- rhombohedral SnGeO4 (R-3m), at the lattice parameters of SnSiO4: r2SCAN average nearest-neighbor distance 1.713 Å, average Ge-site bond length (4 nearest neighbors) 1.668 Å
- tetragonal Li2InSb (P4/mmm): PBEsol (remark: doubtful: the k-mesh, or the interpolation on it, may be too coarse) cell volume per atom 20 A^3/atom
- orthorhombic PtCu2 (Immm): PET-OMat-S (machine-learned potential) cell volume per atom 13 A^3/atom
- trigonal silicon ditelluride (P-3m1), at the lattice parameters of VTe2: PBE+D3(BJ) lowest ω_opt(Γ) (< 0 if imaginary) 88.53 cm⁻¹
- orthorhombic titanium orthosilicate (Cmmm): PBEsol lowest ω_opt(Γ) (< 0 if imaginary) 81.19 cm⁻¹
- rock-salt AgCl (Fm-3m), +1.6% uniaxial strain along [001], other dimensions held: PBE lowest ω_opt(Γ) (< 0 if imaginary) 71.62 cm⁻¹, orientationally averaged electronic relative permittivity εr,∞ 4.896, direction-averaged n(0) 2.213, ne − no -0.027 [observed: unstrained AgCl (Fm-3m): electronic permittivity = 3.97 (low temperature), refractive index = 1.98 (infrared window material)]
- cubic Zn3O4 (Fd-3m), at the lattice parameters of Ni3O4: PBEsol DOS near EF (about ±0.4 eV) 0.741 states/eV per atom
- hexagonal TiTaN2 (P-6m2), at 2 gigapascals: LDA DOS near EF (about ±0.2 eV) 0.426 states/eV per atom, Fermi-surface average of vF 3.961 10⁵ m/s